First-principles data

formula  space group  case  functional  remark  result
ordered GaP0.2Sb0.8  R3m  -  GGA-PBEsol  -  electronic DOS in a window of about ±0.2 eV centered on the Fermi energy 0.038 states/eV per atom; Voigt–Reuss–Hill shear modulus 32.40 GPa; VRH Young's modulus 81.41 GPa; elastic stiffness c11 102.1 GPa; elastic stiffness c12 35.17 GPa; elastic stiffness c13 28.13 GPa
TaZnAl2  I-4m2  -  PET-OMat-S (machine-learned potential)  without LO-TO splitting  highest Γ-point phonon frequency 356 cm⁻¹
ZnIn4N4S  R3m  -1% biaxial strain in the (0001) plane  GGA-PBEsol  without LO-TO splitting  highest Γ-point phonon frequency 597 cm⁻¹
TiAu5  Cmmm  at 15 GPa  GGA-PBEsol  -  calculated Eg 0.00 eV
ordered Na0.5Li0.5Cl0.5I0.5  Cc  -  r2SCAN meta-GGA  -  density 2.624 g/cc; mean distance to the closest neighbouring atom 2.551 angstrom; cell parameter a 8.975 angstrom; β (conventional cell) 124.0 deg; average distance d_avg from Li to the 2 nearest atoms 2.364 angstrom; average distance d_avg from Na to the 2 nearest atoms 2.698 angstrom
ordered BeHg0.5Zn1.5O3  P3m1  -  DFT-LDA  -  heat of formation -1.81 eV atom⁻¹
PtNO2F6  Cmmm  at 1.5 GPa  rVV10  without LO-TO splitting  highest Γ-point phonon frequency 2315 cm⁻¹
BaSrSnS4  Ama2  -  HSE06 hybrid DFT  -  calculated Eg 3.63 eV
ScIn3  I4/mmm  on the lattice of YIn3  HSE06 hybrid DFT  -  electronic DOS in a window of about ±0.2 eV centered on the Fermi energy 0.490 states/eV per atom; average Fermi velocity 8.146 10⁵ m/s
SrCdSi  I-4m2  -  HSE06 hybrid DFT  -  calculated Eg 0.00 eV
half-Heusler NbIrGe  -  -  PET-OMat-S (machine-learned potential)  -  softest optical mode frequency at q = 0 (negative if unstable) 191.3 cm⁻¹
MoSe3  P21/c  -  HSE06 hybrid DFT  -  electronic DOS in a window of about ±0.4 eV centered on the Fermi energy 0.281 states/eV per atom
ZnScAlSe3Te  P1  -  r2SCAN meta-GGA  -  static dielectric constant κ 9.5
SrGeAs2O8  C2/m  -  QSGW  -  calculated direct gap Eg,dir 7.277 eV
Ta4NiCo  I422  -  DFT-LDA  -  atomic volume 14.8 Å^3/atom
YZr2B6  P6/mmm  -  GGA-PBEsol  -  heat of formation -0.92 eV atom⁻¹
In7N3Sb4  R3  -  HSE06 hybrid DFT  -  heat of formation 0.11 eV atom⁻¹
AlB2PAs2  Imm2  +3.6% uniaxial strain along [010]  r2SCAN meta-GGA  without LO-TO splitting  highest Γ-point phonon frequency 651 cm⁻¹
CuNiSn4  P4/mmm  -  HSE06 hybrid DFT  -  electronic DOS in a window of about ±0.2 eV centered on the Fermi energy 0.339 states/eV per atom
Ru2Al  P-3m1  -  HSE06 hybrid DFT  not the ground state  heat of formation -0.50 eV atom⁻¹
Ta4Nb4NiPd3  I4mm  at 6 GPa  rMS-RPBEl  -  electronic DOS in a window of about ±0.4 eV centered on the Fermi energy 0.752 states/eV per atom
Pb4SnSTe4  R-3m  +1% biaxial strain in the (10-10) plane  HSE06 hybrid DFT  -  softest optical mode frequency at q = 0 (negative if unstable) -35.80 cm⁻¹
YSbO3  R3m  -  GGA-PBEsol  -  calculated direct gap Eg,dir 3.645 eV
V2CuAl  P4/mmm  -  rMS-RPBEl  -  heat of formation -0.17 eV atom⁻¹